| Formula | Space group | System | Functional | Remark | Electron affinity (EA) [eV] |
|---|---|---|---|---|---|
| LaO₃Y(001) slab | C2/m | 11.4 Å film | r²SCAN | - | 1.22 |
| AsHg₂I | R3m | two-dimensional crystal, 3 layers | WC | doubtful | 3.80 |
| Li₂O₆SbTa(112̄0) slab | R3̄ | 7.8 Å film | PW91 | - | 5.15 |
| HfO₄Si(010) slab | Cmmm | 9.8 Å film | GGA-PBEsol | - | 5.82 |